Computed values

| Compound | Case | Theory | Remark | Mean ICOHP of the intact back bonds to Cu before the modification (lifted surface Cu bonded to 2 N of the added atoms) [eV] | Mean ICOHP of the intact back bonds to Cu after the modification (lifted surface Cu bonded to 2 N of the added atoms) [eV] |
|---|---|---|---|---|---|
| copper (110) surface, bare before adsorption, with 11.2 × 10¹⁴ N atoms/cm² adsorbed | 0.72 nm² cell | r2SCAN+rVV10 | a rebuilt layer, which a real surface needn't reach; from a provisional projection | -0.88 | -0.47 |